reaction AlH3(N(CH3)3)(g) + MoO2Br2(g) → Mo(s) + 1/2 AlBr3(g) + 1/2 AlBr(g) + HCN(g) + 2 CO(g) + 11/2 H2(g) by CCSD(T) with measured sublimation enthalpies → enthalpy of reaction at 298 K 2.61 eV